[DFT-r2SCAN] OP2S3Sc6 [C2/m]: interband contribution to ε2 at 3 eV = 5.2, interband contribution to ε2 at 5 eV = 6.9
[DFT-r2SCAN] Fe4MgV [F-43m]: interband contribution to ε2 at 0.5 eV = 41, interband contribution to ε2 at 0.75 eV = 77, interband contribution to ε2 at 1 eV = 52, interband contribution to ε2 at 1.25 eV = 45, interband contribution to ε2 at 1.5 eV = 25, interband contribution to ε2 at 2 eV = 24
[DFT-r2SCAN] La8Ir3PdAu4 [R-3m]: interband contribution to ε2 at 0.5 eV = 47, interband contribution to ε2 at 0.75 eV = 19, interband contribution to ε2 at 1 eV = 20, interband contribution to ε2 at 1.25 eV = 28, interband contribution to ε2 at 1.5 eV = 32, interband contribution to ε2 at 2 eV = 12
[r2SCAN+U] CaCr4O8 [R-3m]: interband contribution to ε2 at 3 eV = 0.05, interband contribution to ε2 at 5 eV = 5.3
[DFT-r2SCAN] CaCu3Sn2 [C2/m]: interband contribution to ε2 at 3 eV = 12, interband contribution to ε2 at 5 eV = 5.6
[DFT-r2SCAN] AuIn2Sr2 [C2/m]: interband contribution to ε2 at 3 eV = 9.9, interband contribution to ε2 at 5 eV = 4.7
[DFT-r2SCAN] Ti4FeCu [P4/mmm]: interband contribution to ε2 at 0.5 eV = 59, interband contribution to ε2 at 0.75 eV = 37, interband contribution to ε2 at 1 eV = 35, interband contribution to ε2 at 1.25 eV = 39, interband contribution to ε2 at 1.5 eV = 28, interband contribution to ε2 at 2 eV = 32
[DFT-r2SCAN] antiperovskite BInSc3: interband contribution to ε2 at 0.5 eV = 34, interband contribution to ε2 at 0.75 eV = 23, interband contribution to ε2 at 1 eV = 19, interband contribution to ε2 at 1.25 eV = 24, interband contribution to ε2 at 1.5 eV = 18, interband contribution to ε2 at 2 eV = 11
[DFT-r2SCAN] IrLaSn5 [P4/mmm]: interband contribution to ε2 at 3 eV = 18, interband contribution to ε2 at 5 eV = 7.5
[DFT-r2SCAN] AlB6Sc2 [P6/mmm]: interband contribution to ε2 at 3 eV = 11, interband contribution to ε2 at 5 eV = 9.7
[DFT-r2SCAN] BaIn11Ga [C2/m]: interband contribution to ε2 at 0.5 eV = 178, interband contribution to ε2 at 0.75 eV = 113, interband contribution to ε2 at 1 eV = 80, interband contribution to ε2 at 1.25 eV = 60, interband contribution to ε2 at 1.5 eV = 42, interband contribution to ε2 at 2 eV = 22
[DFT-r2SCAN] AsBi2Pt6 [C2/m]: interband contribution to ε2 at 3 eV = 17, interband contribution to ε2 at 5 eV = 9.6
[DFT-r2SCAN] ScMn3C2 [Amm2]: interband contribution to ε2 at 3 eV = 13, interband contribution to ε2 at 5 eV = 8.8
[DFT-r2SCAN] AgAu5Pd6 [Cmmm]: interband contribution to ε2 at 0.5 eV = 30, interband contribution to ε2 at 0.75 eV = 23, interband contribution to ε2 at 1 eV = 23, interband contribution to ε2 at 1.25 eV = 26, interband contribution to ε2 at 1.5 eV = 25, interband contribution to ε2 at 2 eV = 15
[DFT-r2SCAN] LiPtZr [Cmcm]: interband contribution to ε2 at 3 eV = 8.0, interband contribution to ε2 at 5 eV = 11
[DFT-r2SCAN] Au3Ca8Rh2 [Cmmm]: interband contribution to ε2 at 3 eV = 5.0, interband contribution to ε2 at 5 eV = 4.0